Calculated properties

molybdenum grain boundary diffusion in fcc rhodium at the Σ9 (221)[11̄0] symmetric tilt GB by DFT-PBEsol (remark: the same calculation in r2SCAN missed its lab check) → vacancy-mediated migration barrier of substitutional Mo on Rh sites along [11̄0], as an Mo–vacancy pair 1.05 eV, vacancy-mediated migration barrier of substitutional Mo on Rh sites along [114̄], as an Mo–vacancy pair 1.10 eV, activation energy for migration of the Mo interstitial or interstitialcy along [11̄0] 0.97 eV, activation energy for migration of the Mo interstitial or interstitialcy along [114̄] 1.30 eV